DFT results

1. Ca1 O6 Sr1 Ti2 (I-42m): GGA-PBE atomic volume 12 Å³/atom
2. Al2 Ba1 (Fd-3m): PET-OMat-S (machine-learned potential) atomic volume 26 Å³/atom
3. Ga2TeS (R-3m): GGA-PBE atomic volume 22 Å³/atom
4. Fe1 Ge1 Hf1 (P-62m): GGA-PBE atomic volume 15 Å³/atom